Calculated properties

Mo$_{3}$VTe$_{8}$ (#25), Bi$_{Te}$ center (site 2 of 4), on 1 of 16 sublattice sites by HSE03 (remark: doubtful) → net spin moment of the cell 1.55 μB, largest spin moment on one atom 1.750 μB
HMnCl$_{3}$ (#2), neutral V$_{Cl}$ center (site 1 of 3), periodic cell with 30 atoms by r2SCAN+rVV10 (remark: not the ground state) → net spin moment of the cell 29 μB, largest spin moment on one atom 4.539 μB
L12 FePd3 (Pm-3m), Bi substituting for Pd, 1 in 24 by DFT-r2SCAN (remark: doubtful) → net spin moment of the cell 34.9 μB
Bi2Ge3O9 (P63/m), Fe substituting for Ge, 1 in 6 by DFT-r2SCAN → net spin moment of the cell 4 μB, largest spin moment on one atom 3.062 μB
WCl2Br2 (Immm), neutral W-on-Br antisite (site 1 of 2), 30-atom cell by DFT (LDA) → net spin moment of the cell 1.047 μB, largest spin moment on one atom 0.488 μB
CsRb2MgBr5 (Immm), neutral Br vacancy (next to 2 Mg), 36-atom cell by optB88-vdW (remark: doubtful) → net spin moment of the cell 0.000 μB, largest spin moment on one atom 0.000 μB
Hf$_{3}$Si$_{3}$N$_{8}$ (#5), Ga$_{Si}$ center (site 2 of 2), on 1 of 6 sublattice sites by DFT-r2SCAN → net spin moment of the cell 1 μB, largest spin moment on one atom 0.201 μB
AgCd$_{2}$AlTe$_{4}$ (#121), Bi$_{Te}$ center, on 1 of 16 sublattice sites by DFT-PBEsol (remark: doubtful) → net spin moment of the cell 0.138 μB, largest spin moment on one atom 0.030 μB